Computed values

When RuPt7 (space group Fm-3m) is calculated with PBEsol+SOC (remark: doubtful: it includes the strain energy of another functional's geometry), the E_f is 0.05 eV per atom.
We ran HSE03 on monoclinic Hg2Pb2AsP2Sb (space group C2) and found that its density of electronic states g(E) within roughly 0.2 eV on either side of the Fermi level is 0.049 states/eV per atom.